Simulation summary

Compound  Case  Functional  Remark  Result
a free-standing (101) film of 5 cation layers cut from non-polar orthorhombic (Pbcn) HfO2  indexed on a 4.9 × 5.7 × 5.2 Å cell, bare  r2SCAN+rVV10  not checked against measurements  average bond length in cation layer 1 from the surface (averaged over both surfaces) 2.043 Å; average bond length in cation layer 2 from the surface (averaged over both surfaces) 2.088 Å; average bond length in cation layer 3 from the surface (averaged over both surfaces) 2.070 Å
a free-standing (101) film of 7 cation layers cut from non-polar orthorhombic (Pbcn) ZrO2  indexed on a 5.0 × 5.6 × 5.2 Å cell, bare  r2SCAN+rVV10  not checked against measurements; the Pbcn crystal isn't quite a minimum  ⟨d_bond⟩ in cation layer 1 from the higher-E_vac face 2.095 Å; ⟨d_bond⟩ in cation layer 2 from the higher-E_vac face 2.118 Å; ⟨d_bond⟩ in cation layer 3 from the higher-E_vac face 2.088 Å; ⟨d_bond⟩ in cation layer 4 from the higher-E_vac face 2.098 Å; ⟨d_bond⟩ in cation layer 5 from the higher-E_vac face 2.090 Å; ⟨d_bond⟩ in cation layer 6 from the higher-E_vac face 2.146 Å